According to HSE06, a substitutional Se impurity at the Br site in rhombohedral SnZrBr₆ (#148) (1 in every 24 substituted) has a calculated widest gap near the Fermi level of 1.191 eV, a calculated gap between filled and empty levels of 0.894 eV, a net spin moment of the cell of 1 μB and a largest spin moment on one atom of 0.297 μB.
At the HSE06 level, tetragonal BaMgPtGe₂(100) surface (#119) (d_slab = 4.4 Å) (remark: doubtful) shows a density of states within about 0.2 eV of the Fermi level of 0.387 states/eV per atom.